Simulation summary

[RPBE//r2SCAN+rVV10] a-HfO2 surface, no adsorbates, reaction Hf* + 2 Al(CH3)3(g) → [2 Al in Hf's place, with 2 CH3 adsorbed]* + Hf(CH3)4(g) at a top Hf atom (originally bonded to 5 O), 1.19 nm² cell (remark: not checked against measurements; one patch of a glass that a learned potential made; the new atom lies far from the old one's site): energy change of the conversion reaction = -0.09 eV